compound  case  method  remark  reaction energy with each species adsorbed separately [eV]
dissociation of adsorbed CH$_{3}$CHCHC into adsorbed CH$_{2}$CHCHC and H on Rh(100)  -  r²SCAN+rVV10//rev-vdW-DF2  not checked against measurements  -0.30
CO$_{2}$* → CO* + O* on Ir(211) at a CO precoverage of 9.1 nm⁻²  1.09 nm² cell  optB88-vdW//rev-vdW-DF2  not checked against measurements  0.42
NH$_{3}$* + O* → NH$_{2}$* + OH* step on the (001) facet of the η2 phase of CuAl with Al/Cu termination, Miller indices referred to axes b < c < a  -  rev-vdW-DF2  not checked against measurements  -0.30
the reaction HCOOH* → HCOO* + H* on Mo(110) precovered with 7.1 CO per nm²  1.12 nm² cell  RPBE//rev-vdW-DF2  not checked against measurements  -0.91